Compound  Case  Theory  Remark  Result
the gas-phase protolysis Ru(EtCp)2 + HCOOH → Ru(EtCp)(HCOO) + EtCpH  EtCpH: 1-ethylcyclopentadiene  PBE0-D3(BJ)//ωB97X-D3(BJ)  the same calculation in ωB97M-V missed its lab check on transition metals' reaction enthalpies  ΔH of reaction at 298 K 201.1 kJ/mol
gas-phase reaction B(OiPr)3 + H2S → B(OiPr)2(SH) + iPrOH  -  CCSD(T)//PBE0-D3(BJ)  not checked against measurements  enthalpy change of the reaction at 298 K 71.6 kJ/mol